Simulation summary

r2SCAN+rVV10 gives an adsorbed Rh cluster of 5 atoms on alpha-cristobalite SiO$_2$ (101) having 4.9 NH$_2$ sites per nm² (lowest heaped or upright form) (remark: the surface is metastable, as it has a lower form) a shortest Rh-Rh distance in the cluster of 2.43 Å, a shortest distance to a surface N atom of 2.07 Å, a sum of the Bader charges of the cluster atoms of -0.18 e, a sum of the Hirshfeld spin moments of the cluster atoms of 0.9 μB and an adhesion energy from a single-point free-cluster reference at the supported geometry (positive if bound) of 3.70 eV.

r2SCAN+rVV10 gives a cluster of 6 Rh atoms on Si(111) with each top Si atom bonded to one CH$_3$ (lowest heaped or upright form) (remark: may include a change of the surface itself; an atom lies within the surface; the lowest form lies wholly beneath the top layer) a shortest Rh-Rh distance in the cluster of 2.76 Å, a shortest distance to a surface Si atom of 2.25 Å, a sum of the Hirshfeld spin moments of the cluster atoms of 0.1 μB and an adhesion energy from a single-point free-cluster reference at the supported geometry (positive if bound) of 24.89 eV.